At the r2SCAN+U level, LuNiO<sub>3</sub> perovskite [No. 14] shows a calculated band gap E<sub>g</sub> of 0.45 eV.
According to DFT-HSE06, TlInO<sub>2</sub> [No. 166] has a calculated band gap E<sub>g</sub> of 1.35 eV.
According to DFT-HSE06, Na<sub>2</sub>Ba<sub>4</sub>Sn<sub>7</sub>Sb<sub>2</sub>O<sub>24</sub> [No. 2] has a calculated band gap E<sub>g</sub> of 3.81 eV.
According to DFT-HSE06, Li2I3 [C2/m] has a calculated band gap E<sub>g</sub> of 2.54 eV.